Simulation summary

Compound & Space group & Theory & Remark & Maximum zone-center phonon frequency (no LO-TO splitting) [cm-1] \\
\hline
Hf$_{2}$IrSi$_{2}$ & Immm & PET-MAD-S 1.6 (machine-learned potential) & without LO-TO splitting & 431 \\
Zr$_{2}$W$_{2}$C$_{3}$ & R-3m & PET-OMat-S (machine-learned potential) & without LO-TO splitting & 654 \\
Ti$_{3}$Ir$_{2}$Zn$_{3}$ & P-62m & MACE-MPA-0 (machine-learned potential) & without LO-TO splitting & 243 \\
Co2AlSi & P4/mmm & r²SCAN & without LO-TO splitting & 412 \\